Simulation summary

## LiBa2CuBi2 intermetallic (P-6m2, no. 187)
LDA results
remark: doubtful: it includes the strain energy of another functional's geometry
heat of formation: -0.71 eV per atom

## S4Se2TiV2 (P-3m1, no. 164)
LDA results
remark: doubtful
heat of formation: -1.08 eV per atom

## C2N2NbTi3 (P4mm, no. 99)
RPA@r²SCAN results
heat of formation: -1.27 eV per atom

## scandium indium aluminum nitride Sc4In2AlN7 (R3m, no. 160)
r2SCAN results
heat of formation: -1.37 eV per atom

## hafnium tin oxide HfSnO (P3m1, no. 156)
SCAN+rVV10 results
heat of formation: -1.70 eV per atom

## Pt4S3Se2Te3 (P3m1, no. 156)
SCAN results
remark: doubtful: it includes the strain energy of another functional's geometry
heat of formation: -0.02 eV per atom

## LiNSr2Te (P4/mmm, no. 123)
HSE06 results
remark: doubtful: it includes the strain energy of another functional's geometry
heat of formation: -1.06 eV per atom

## Ti3C2Si (P63/mmc)
r²SCAN+SOC results
heat of formation: -0.97 eV per atom